Computed values

formula & symmetry & case & theory & remark & result \\
\hline
diamond cubic Si & Fd-3m & Ta on Si's site, charge 0, spin 1/2, about D2d symmetry, nucleus: Si with 4 Si at 2.36 Å, 6.66 Å from the atom with the most spin, mean of 8 alike & r2SCAN on HSE06 geometries & - & Voronoi spin population of the atom 0.000 electrons \\
α-quartz SiO₂ & - & silicon-site niobium (NbSi), charge -1, spin 1, about C2 symmetry, nucleus: Nb with 4 O at 1.97 to 2.02 Å, part of the defect and with the most spin & HSE & - & Voronoi spin population of the atom 1.552 electrons; integrated s spin density inside the atomic PAW sphere 0.022 electrons; p-projected spin magnetization within the atom's PAW sphere 0.008 electrons; d contribution to the site's PAW-sphere spin magnetisation 1.458 electrons \\
4H-SiC & - & silicon on the carbon site (SiC), 4H polytype, charge +1, spin 1/2, on the quasi-cubic site of C, about C1 symmetry, nucleus: Si with 4 Si at 2.16 to 2.22 Å, part of the defect and with the most spin & HSE & - & Voronoi spin population of the atom 0.248 electrons; integrated s spin density inside the atomic PAW sphere 0.003 electrons; p-projected spin magnetization within the atom's PAW sphere 0.131 electrons; d contribution to the site's PAW-sphere spin magnetisation 0.009 electrons \\
zincblende Si₀.₅Ge₀.₅ & - & vacancy on the silicon sublattice (VSi), an ordered alloy, charge -1, spin 3/2, about Td symmetry, nucleus: Si with 4 Ge at 2.40 to 2.42 Å, 2.42 Å from the atom with the most spin, mean of 12 alike & HSE & - & Voronoi spin population of the atom 0.055 electrons; integrated s spin density inside the atomic PAW sphere 0.003 electrons; p-projected spin magnetization within the atom's PAW sphere 0.015 electrons; d contribution to the site's PAW-sphere spin magnetisation 0.003 electrons \\
β-Si₃N₄ & - & nitrogen–silicon divacancy (VN–VSi), charge +1, spin 1, on the N site with 3 Si at a mean 1.73 Å, about C1 symmetry, nucleus: Si with 4 N at 1.70 to 1.75 Å, 1.7 Å from the atom with the most spin & PBEsol on HSE06 geometries & - & Voronoi spin population of the atom 0.002 electrons \\
monoclinic HfO₂ & P2₁/c, no. 14 & carbon in an interstitial position (Cᵢ), charge +1, spin 1/2, about C1 symmetry, nucleus: Hf with 7 O at 2.04 to 2.32 Å, 3.35 Å from the atom with the most spin & DD-PBE0 on HSE06 geometries & - & Voronoi spin population of the atom 0.010 electrons \\
Ge & - & single vacancy (VGe), at the measured lattice, charge -1, spin 1/2, about Cs symmetry, nucleus: Ge with 4 Ge at 2.45 to 2.47 Å, 4.21 Å from the atom with the most spin & DD-PBE0 on HSE06 geometries & probably depends on the cell's size; sensitive to the k-mesh & Voronoi spin population of the atom 0.030 electrons \\
GaP & - & vacancy on the gallium sublattice (VGa), charge -2, spin 1/2, about C3v symmetry, nucleus: Ga with 4 P at 2.36 to 2.37 Å, 4.5 Å from the atom with the most spin, mean of 3 alike & r2SCAN on HSE06 geometries & - & Voronoi spin population of the atom -0.002 electrons \\
Si2N2O & Cmc21 & C on N's site next to a vacancy of N, charge +3, spin 1/2, about C1 symmetry, nucleus: C with 3 Si at 1.75 to 1.85 Å, part of the defect and with the most spin & r2SCAN on HSE06 geometries & - & Voronoi spin population of the atom 0.793 electrons \\
wurtzite GaN & P63mc & vacancy of Ga, charge -1, spin 1, about Cs symmetry, nucleus: Ga with 4 N at 1.92 to 1.95 Å, 1.93 Å from the atom with the most spin, mean of 2 alike & HSE & - & Voronoi spin population of the atom -0.002 electrons; integrated s spin density inside the atomic PAW sphere -0.005 electrons; p-projected spin magnetization within the atom's PAW sphere -0.011 electrons; d contribution to the site's PAW-sphere spin magnetisation 0.010 electrons \\